formula, system, functional, remark, result
bare Cu2O(111), "C atom (in C2H5; bonded to 2 H and C, and to O of the surface) of reacted AlEt3 (split into C4H10Al (on Cu and O) and C2H5O (with O from the slab, with no bond to the surface)), coverage 0.81 per nm²", r2SCAN ΔSCF on r2SCAN+rVV10 geometries, "not checked against measurements; another termination may be more stable; the surface is metastable, as it has a lower form; other products may be lower", "initial-state part of the C 1s binding-energy shift relative to C bonded to 2 H, C and Al in gaseous AlEt3 3.41 eV"
amorphous indium gallium zinc oxide (In:Ga:Zn = 2:3:1 in atomic ratio) with interstitial oxygen, "at a site where it rests at charge 0 as a peroxide ion, with O bonded to Ga at 1.90 Å, In at 2.16 Å, and O bonded to Ga at 1.94 Å, Zn at 2.18 Å, Fermi level at the conduction band minimum, against ½O2", HISS, "a learned potential made the glass; not checked against measurements, and a related check on crystals missed; one site in one model; includes a lasting rearrangement of the glass", formation energy at charge -2 -2.68 eV